DFT results

| crystal | space group | case | experiment | functional | remark | static k value |
|---|---|---|---|---|---|---|
| CaCl2 | Fm-3m | +1.12% shear, axes [110] and [001] | unstrained CaCl2 (deformed rutile, Pnnm): static permittivity 10.5 | DFT-PBEsol | - | 9.8 |
| Al3P2As | P3m1 | - | - | PBEsol+D3(BJ)-ATM | - | 10.7 |
| HfZrGeTiO8 | I-4 | - | - | DFT-PBEsol | - | 24.0 |
| NbTaO5 | Pmc2_1 | +1.2% (010) biaxial strain | - | DFT-PBEsol | - | 15.6 |
| CaF2 | Fm-3m | - | static permittivity 6.7 (fluorite, at 640 kHz) | DFT (LDA) | - | 7.2 |
| ScAlO3 | R3c | -1.5% biaxial strain in the (0001) plane | - | DFT-PBEsol | - | 14.4 |
| CuAu-ordered GaAlAs2 | - | -1.5% (110) biaxial strain | - | DFT-PBE | doubtful | 13.8 |
| alpha-AlLiO2 | - | - | - | DFT-PBEsol | - | 11.3 |